DFT results

At the transition-state theory on r²SCAN+rVV10 (no better than guessing on published processes) level, the initial uptake of HfI4 after the inhibitor (dimethylamino)trimethylsilane (100 Pa; a full layer wherever it stays) on clean W(110) vs. a-Si3N4, σ(NH2) = 4.3 nm⁻², σ(NH) = 4.3 nm⁻² (precursor at 10 Pa) (remark: this method missed its lab check on sticking probabilities; first steps on ideal surfaces, not a film's selectivity; one patch of a glass that a learned potential made; the slab has a lower form; this approach missed its lab check on selectivity; uptake on Si3N4 may be too high; uptake on W(110) is rough) shows a log10 of the uptake rate on W(110) over that on Si3N4 (150 °C) of -2.2, a log10 of the uptake rate on W(110) over that on Si3N4 (250 °C) of -2.7 and a log10 of the uptake rate on W(110) over that on Si3N4 (350 °C) of -3.0.

According to rev-vdW-DF2 on r²SCAN+rVV10 geometries, one triplet O2 molecule in P-doped silica glass (PSG, atomic P/Si = 1/8, Si32P4O74 supercell) (at one cell's lowest site, centred 3.09 Å from the nearest atom of the undisturbed glass, closest contact O to O 3.09 Å) (remark: not checked against measurements; the glass is a bond-switching model; the search can miss sites where the gas takes an electron or reacts) has a solution energy (from the free gas, negative if bound) of -0.26 eV.

At the r²SCAN-D4//ωB97X-D3(BJ) level, the gas-phase ion-pair formation e⁻ + RuF → Ru⁺ + F⁻ + e⁻ (remark: not checked against measurements; an atom's spin-orbit lowering may be too small) shows a thermochemical threshold energy at 0 K of 8.61 eV.

According to HSE06 on r²SCAN geometries, substitutional Fe on the Al site at the (111) intrinsic stacking fault in AlN [F-43m] (charge 0) (remark: not checked against measurements) has a segregation energy (on the site nearest the fault plane, negative if bound) of 0.076 eV and a segregation energy (on the lowest site near the fault, negative if bound) of -0.003 eV.